Computed values

Calculations on Co2PtAl3 (space group P4/mmm) with PBEsol+DMFT yield a maximum dynamically screened moment of a d shell in the paramagnetic state of 0.120 Bohr magnetons, a largest instantaneous d-electron local moment of 1.317 Bohr magnetons and a quasiparticle mass enhancement of 1.271.
Calculations on the neutral Cr vacancy in BaCrNiAs$_{2}$ (space group #119) (supercell size: 25 atoms) with PBEsol+DMFT yield a maximum dynamically screened moment of a d shell in the paramagnetic state of 1.129 Bohr magnetons and a largest instantaneous d-electron local moment of 2.364 Bohr magnetons.